Calculated properties

[PBE0-D3(BJ)/SMD//B3LYP-D4] H3PO4-aided reaction of Si(NH2)(OH)2-NHSiH3 (SiN cluster model) with liquid water to break the Si-N bond, 3 extra explicit H2O, [etchant] = 1 M, associative pathway (remark: this method missed its lab check): ΔG(separated reactants → reactant complex) at 25 °C = -24.0 kJ mol⁻¹, ΔG‡(TS1) vs. separated reactants (Si–O formation, 25 °C) = 14.7 kJ mol⁻¹, ΔG of the first intermediate (adduct) vs. separated reactants at 25 °C = -9.9 kJ mol⁻¹, ΔG of TS2 vs. separated reactants (H transfer, 25 °C) = -0.1 kJ mol⁻¹, Gibbs free energy change from the separated reactants to the second intermediate, an adduct, at 25 °C = -3.5 kJ mol⁻¹, ΔG(separated reactants → H-transfer TS3) at 25 °C = -3.4 kJ mol⁻¹